HSE06 hybrid DFT run on Hf2ZrVO8 in Cmmm, -3.6% biaxial strain in the (001) plane finished: magnetic moment = 0.08 μ_B/atom